When one N2 molecule in amorphous Sc2O3 (at one cell's bottleneck, in a ring of 4 Sc and 4 O atoms, centred 1.6 Å from the nearest atom of the undisturbed glass, closest contact N to O 2.10 Å) is calculated with r2SCAN+rVV10 (remark: not checked against measurements; a learned potential made the glass; bonds of the glass change; for the intact gas, which may also react with the glass; a lower path may be missing), the permeation energy barrier ΔE_perm (top of the easiest pathway through the glass, with the free gas as zero) is 5.45 eV, the overall diffusion barrier along the optimal minimum-energy path (MEP) through the glass, referenced to the lowest-energy site is 3.33 eV and the zero-point vibrational energy correction to the permeation barrier height is 0.08 eV.
When the reaction O-H* + SbCl3 → O-SbCl2* + HCl (first ligand exchange) on hydroxylated (0001) surface of α-Al2O3 with a bridging OH density of 15.3 nm⁻² (1.37 nm² surface cell) is calculated with rev-vdW-DF2//r2SCAN+rVV10 (remark: not checked against measurements), the adsorption energy before reaction (negative if bound) is -0.92 eV, the reaction energy with both reactants and products at infinite separation is -0.16 eV, the energy of the separated products relative to the separated reactants, at the best site found is -0.42 eV, the pre-desorption reaction energy, from separated reactants to adsorbed products is -0.56 eV and the ΔE_des of the gaseous product is 0.40 eV.
When a C atom (bonded to 3 H and C; one of 8 alike) of intact adsorbed Ta(NtBu)(NEt2)3 on clean (001)-oriented C54 TiSi2 surface (adsorption density 0.64 nm⁻²) is calculated with r2SCAN ΔSCF on r2SCAN+rVV10 geometries (remark: not checked against measurements; the thin slab distorts; the surface is metastable, as it has a lower form; partly dissociated, with a bond stretched by over 18%; at best metastable, as a reacted form is lower; a bond of the surface opens; the hole is probably overscreened in this small cell; a charge-transfer final state, so the main line may lie higher), the core-level C 1s binding-energy shift (relative to C bonded to 3 H and C in gaseous Ta(NtBu)(NEt2)3, a mean over 8 such atoms, after adding the adsorbate-free surface's work function) is -0.61 eV and the final-state (screening) part of the C 1s shift (relative to C bonded to 3 H and C in gaseous Ta(NtBu)(NEt2)3, a mean over 8 such atoms, after adding the adsorbate-free surface's work function) is -1.35 eV.
When (111) cleavage through a layer of substitutional Ti on Rh sites in Rh in Fm-3m (Γ_Ti = 4.0 nm⁻² (1 per 4 primitive 2D cells), cell charge q = 0, cleaved between atomic planes spaced by 2.19 Å) is calculated with r2SCAN (remark: not checked against measurements; r2SCAN probably overstates the clean faces' magnetism), the change in unrelaxed cleavage energy per Ti atom with respect to the pristine crystal is 0.43 eV, the σ_max of the rigid traction–separation curve is 35.2 GPa and the relative change in peak traction with respect to the pure crystal is 1.9 %.
We ran G0W0@ωB97X-D3(BJ)//ωB97X-D3(BJ) on gaseous MoO2(NH2)(iPr-amd) (name: amido(N,N'-diisopropylacetamidinato)dioxomolybdenum) (remark: not checked against measurements) and found that its E_B of occupied level 13 (numbered from the HOMO, degenerate levels grouped) is 12.9 eV, its E_B of occupied level 14 (numbered from the HOMO, degenerate levels grouped) is 13.5 eV, its E_B of occupied level 15 (numbered from the HOMO, degenerate levels grouped) is 13.6 eV, its E_B of occupied level 16 (numbered from the HOMO, degenerate levels grouped) is 13.6 eV, its E_B of occupied level 17 (numbered from the HOMO, degenerate levels grouped) is 13.7 eV and its E_B of occupied level 18 (numbered from the HOMO, degenerate levels grouped) is 14.4 eV.
When an O atom (bonded to 4 In; 3.20 Å from the defect) at interstitial H (charge -1; as a hydroxyl; nearest metals In at 2.6 Å, In at 2.7 Å, In at 2.8 Å, In at 2.8 Å and In at 2.9 Å) in In2O3 in the amorphous state is calculated with HSE06 on r2SCAN geometries (remark: such values missed their lab check; a learned potential made the glass; metals trap two of the electrons, and in HSE06 such forms are almost never as stable as charge +1; includes a lasting rearrangement of the glass), the NQCC C_Q for ¹⁷O is 1.03 MHz.
When a single Ti adatom on 2% biaxially tensile-strained freestanding monolayer 2H-WS2 is calculated with r2SCAN+rVV10 (remark: not checked against measurements), the formation energy in the 0 charge state from hcp Ti is 2.16 eV.
When an H atom (neighbours In at 1.84 Å (which has 4 O), In at 2.05 Å (5 O), Ga at 2.19 Å (3 O); nearest O at 2.64 and 2.72 Å) at an O vacancy holding one H (charge 0; as H on metal; the missing O was bonded to 2 In and 2 Ga; nearest metals Ga at 1.8 Å, In at 2.0 Å, In at 2.3 Å, Ga at 2.5 Å and Ga at 3.7 Å) in a-InGaO (In:Ga = 1:2) is calculated with HSE06 on r2SCAN geometries (remark: not checked against measurements; a learned potential made the glass; it may ionize in a larger cell; this form is never the stable one in HSE06), the ¹H isotropic hyperfine coupling constant is 62.8 MHz, the weakest principal hyperfine coupling to the hydrogen-1 nucleus is 54.3 MHz, the ¹H hyperfine interaction along the principal axis of second-strongest coupling is 55.8 MHz and the A_max(¹H) (hyperfine principal value of largest magnitude) is 78.3 MHz.
We ran HSE06 on r2SCAN geometries on an O atom (bonded to 4 Zn; to 5 Zn without the defect; 1.77 Å from the defect) at interstitial H (charge +1; as a hydroxyl; nearest metals Zn at 2.5 Å, Zn at 2.5 Å, Zn at 2.6 Å, Zn at 2.8 Å and Zn at 2.9 Å) in amorphous Ga-Zn oxide (Ga:Zn = 1:5) (remark: such values missed their lab check; a learned potential made the glass; includes a lasting rearrangement of the glass; the sign means little, as η is near 1) and found that its NQCC C_Q for ¹⁷O is 3.71 MHz.
When an Y–Y defect pair (Y_{Zr}–Y_{Zr}) in monoclinic ZrO2 in P2_1/c (charge 0, atom: O with 1 O at 1.49 Å, 2 Zr at 2.24 to 2.26 Å and 1 Y at 2.34 Å, 2.3 Å from the defect) is calculated with HSE06 ΔSCF on r2SCAN geometries (remark: such values missed their lab check), the O 1s BE shift referenced to the same crystallographic site in the pristine host is 2.96 eV and the O 1s core-level binding energy shift relative to the average over O sites in the perfect crystal is 2.71 eV.
When a Zr–O defect pair (Zr_{Ga}–O_{i}) in beta-Ga2O3 in C2/m (charge 0, spin 1/2, on the Ga site with 6 O at a mean 2.00 Å, about C1 symmetry, nucleus: Zr with 7 O at 2.05 to 2.24 Å, part of the defect, 2.08 Å from the atom with the most spin) is calculated with r2SCAN on HSE06 geometries (remark: this charge is never the stable one; the isotropic part is numerically unsure by about 3 MHz; the isotropic part lacks core polarization; in a test radical the isotropic part was over 25% off the all-electron value), the isotropic hyperfine parameter a for zirconium-91 is 14.8 MHz.
When a free-standing La2O3 (01-11) thin film of 6 cation layers (hexagonal, P-3m1) (1 substitutions of 2 N for 3 O on each face per 55 Å² cell, 2×1 supercell, hkl referred to 3.9 × 3.9 × 6.1 Å) is calculated with r2SCAN+rVV10 (remark: the same calculation in HSE06 missed its lab check; the k-mesh can miss a band edge), the ionization energy from the bulk VBM averaged over both surfaces is 4.47 eV.
We ran r2SCAN+rVV10 on beryllium and hafnium co-doped AlN, hexagonal BN-like polymorph with planarity enforced, 25% and 25% of cation sites respectively (σ = 0, single SQS configuration, Al24Be12Hf12N48) and found that its effective number of nearest neighbors of N is 3.8 and its mean bond length around N is 1.924 Å.
We ran B3LYP-D4/C-PCM on the first transition state of W-O bond breaking in the aqueous etching of WO3 by H3PO4 (modeled with the WO2(OH)-OWO2OH cluster) (6 further explicit waters, etchant at 1 mol/L, a path on which the metal first binds the new group; at this point: W-O forms) and found that its internuclear distance of the scissile W–O bond to the leaving group is 1.882 Å, its magnitude of the imaginary wavenumber is 75 1/cm, its length of the partially formed W-O bond is 3.029 Å and its forming bond–leaving group bond angle is 79 deg.
When the band of the O-H stretch of weakly hydrogen-bonded OH bonded to Si (the lower in wavenumber of 2 such; one mode per cell) at the reacting site before the step O-H* + HfCp(NMe2)3 → O-Hf(NMe2)3* + CpH on α-cristobalite SiO2(101) with 4.9 single silanols per nm² (1.6 nm² cell) is calculated with rev-vdW-DF2 (remark: not checked against measurements), the IR band intensity per simulation cell (electric field along the surface normal) is 17 km/mol.
When Al(CH3)2Cl on Al/Ir-terminated IrAl(110) with 15.6 preadsorbed Ir atoms per nm² (surface cell area 1.02 nm²) is calculated with optB88-vdW//rev-vdW-DF2 (remark: the same calculation in rev-vdW-DF2 missed its lab check on clean surfaces; a bond is so stretched that an adsorbate may be little more than its pieces; an adsorbed state may be short-lived; it may split as it lands), the binding energy to the surface (negative if bound) is -2.40 eV and the adsorption energy relative to that on the clean surface (positive = destabilized) is -0.54 eV.
We ran RPBE on r2SCAN geometries on Mo incorporated on the Ru sublattice (Mo_{Ru}) in RuSi in Pm-3m (remark: not checked against measurements; may not be converged with the cell's size) and found that its Mo impurity formation energy, referenced to bulk Mo and bulk Ru is 0.69 eV.
When a Cl atom (in ClH2Si; bonded to Si; accepting 2 H bonds from N) of the adsorbed product of the step N-H* + SiH2Cl2 → N-SiH2Cl* + HCl on TiN(111) with a complete NH monolayer at the would-be N positions (adsorption density 1.08 nm⁻²) is calculated with PBEsol ΔSCF on r2SCAN+rVV10 geometries (remark: its lab check passed, but had no case like this; an idealized termination; the product may have lower forms; the hole is probably overscreened in this small cell), the Cl 2p3/2 BE (vs. E_F, one-point calibration to experiment) is 200.26 eV.
When As incorporated on the Zn sublattice (As_{Zn}) in ZnInGaO4 in R3m (ordered approximant, net defect charge +1 e, 1×10²⁶ defects/m³, e-ph scattering omitted) is calculated with PBEsol (partly with r2SCAN force constants) + T-matrix and Boltzmann transport (remark: the same calculation in r2SCAN missed its lab check on dopants that give free carriers; the defect's scattering is probably a little low; the real, disordered material conducts heat much less well; rough, as it relaxed to another structure than r2SCAN's; that move may be an artifact of one k-point), the mode-averaged phonon-defect scattering rate at ν = 0.5 THz is 0.26 ns⁻¹ and the mode-averaged phonon-defect scattering rate at ν = 1 THz is 7.1 ns⁻¹.
We ran ωB97M-V//r2SCAN+rVV10 on the reaction La(OCH3)* + Cl* + CH3OH(g) → La(OCH3)2* + HCl(g) at a top La atom (originally bonded to 8 Cl) on LaCl3(10-10) (1.96 nm² surface cell) (remark: not checked against measurements) and found that its ΔE_uptake of the ligand is 0.46 eV.
When the etch reaction SnF4(s) + 3 HBr(g) → SnFBr3(g) + 3 HF(g) of SnF4 bulk in I4/mmm is calculated with RPBE//r2SCAN+rVV10 (remark: only r2SCAN+rVV10 has a lab check's verdict), the overall reaction energy per atom removed is -1.31 eV.
When the aqueous cleavage of the Si-N bond of SiF2-NH in the ring SiF2NH(SiH2NH)3 (a cluster model of silicon nitride) by water (3 further explicit waters, in pure water, associative path) is calculated with PBE0-D3(BJ)/SMD//B3LYP-D4 (remark: this method missed its lab check; the change with temperature is unreliable; ωB97M-V's Si-N barriers are far below those from measured etch rates), the log10(k_Eyring/s⁻¹) per bond at 80 °C in pure water is 5.4 and the log10(k_Eyring/s⁻¹) per bond at 160 °C in pure water is 5.3.
When S-doped AlP (F-43m, 7.6×10²⁰ cm⁻³, 3.12% of P sites substituted) (without spin-orbit coupling, periodic arrangement of neutral dopant atoms, undoped bulk r2SCAN cell dimensions) is calculated with r2SCAN (remark: not checked against measurements), the free-electron count per dopant is 1.
When an O atom (neighbours Zn at 1.87 Å (which has 4 O), Zn at 1.95 Å (4 O), In at 2.03 Å (5 O)) in a-InZnO (In:Zn = 1:1) (pristine structure from quench run 5, 1 eV line broadening, absolute energy scale set by the measured peak of ZnO) is calculated with r2SCAN with half a core hole (remark: not checked against measurements; a learned potential made the glass), the O K-edge absorption intensity at the top of peak 1 of 5 (as a cross section) is 0.89 Mb, the σ_peak (O K-edge, 2nd of 5 peaks) is 0.88 Mb, the O K-edge absorption cross section at the 3rd of 5 peaks is 0.83 Mb, the σ_peak (O K-edge, peak 4 of 5) is 0.69 Mb and the σ_peak (O K-edge, peak 5 of 5) is 0.50 Mb.
When Si-O bond breaking by H3PO4(aq) in SiO2 modeled as a SiF3-OSiH3 cluster (extra explicit waters: 2, etchant: 1 M, mechanism: associative) is calculated with ωB97M-V/C-PCM//B3LYP-D4 (remark: this method missed its lab check; the change with temperature is unreliable), the log10(k_Eyring/s⁻¹) per bond at 80 °C with 1 mol/L etchant is 2.2 and the log10(k_Eyring/s⁻¹) per bond at 160 °C with 1 mol/L etchant is 2.4.
When Cd in solid solution in NbN in P-6m2 (chemical-potential range limited by precipitation of the pure elements or by vacancies forming spontaneously, without other compounds as competing phases) is calculated with r2SCAN (remark: this method missed its lab check; a structure wasn't relaxed in its final electronic state; this route is in doubt), the equilibrium E_a for N-vacancy-assisted diffusion from the ground-state site, Nb-rich is 9.25 eV and the activation energy for N-vacancy-mediated diffusion at equilibrium under N-rich conditions, referenced to the most stable site is 17.22 eV.
When the reaction Ir(MeCp)(chd)* → Ir(MeCp)* + chd* on Ir(111) precovered with 1.2 (MeCp) per nm² (1.61 nm² cell, chd: 1,3-cyclohexadiene) is calculated with rev-vdW-DF2 (remark: this method missed its lab check on clean surfaces' barriers; the path may rise further; any barrier to entering the layer is left out; only an estimate, as no saddle converged), the apparent activation energy relative to the gas-phase reactant is 0.11 eV.
We ran r2SCAN on interstitial Ir in W2C in P-31m (remark: not checked against measurements) and found that its heat of solution of Ir from bulk iridium is 4.84 eV.
We ran HISS on a native F interstitial (F_{i}) in cubic CaF2 (net spin moment: 0 μB for charge +1, 1 μB for charge 0) (remark: the spin is unsure; may be a broken-symmetry spin state; such values missed their lab check) and found that its Franck–Condon shift d_FC in charge state +1, from the geometry of charge state 0 is 1.98 eV and its Franck–Condon shift d_FC in charge state 0, from the geometry of charge state +1 is 3.21 eV.
We ran LAK ΔSCF on r2SCAN geometries on an O atom (neighbours Zn at 1.85 Å (which has 3 O), Ga at 1.85 Å (4 O), Zn at 2.00 Å (4 O), Zn at 2.40 Å (4 O); 3.93 Å from the defect) at an O vacancy (charge +2; the missing O was bonded to 1 In and 3 Zn; nearest metals Zn at 2.2 Å, In at 2.3 Å, Zn at 2.3 Å, Zn at 2.9 Å and Zn at 3.7 Å) in amorphous 5:1:6 indium-gallium-zinc oxide (remark: not checked against measurements; a learned potential made the glass; includes a lasting rearrangement of the glass; without the cell's charged background, about 0.2 eV higher per unit of positive charge) and found that its oxygen 1s core-level binding energy minus its mean value in the film without defects is 0.87 eV.
When vanadium (V, which isn't a vacancy) on Ti's site in rutile TiO2 in P42/mnm (charge -1, spin 1, about D2h symmetry, nucleus: Ti with 6 O at 1.89 to 2.00 Å, 2.92 Å from the atom with the most spin, mean of 2 alike) is calculated with r2SCAN on HSE06 geometries (remark: not checked against measurements), the nuclear quadrupole coupling constant C_Q of ⁴⁷Ti is 18.4 MHz.
When germanium replacing carbon at the Shockley partial of 90° character in C in Fd-3m (Burgers vector 1/6⟨112⟩, line along ⟨110⟩, glide plane (111), core structure: glide set, with the double-period reconstruction, one defect per 10.1 Å of line) is calculated with HSE06 on r2SCAN geometries (remark: the same calculation in r2SCAN missed its lab check in Si), the dislocation binding energy of the defect with charge 0, positive if attractive is 3.23 eV.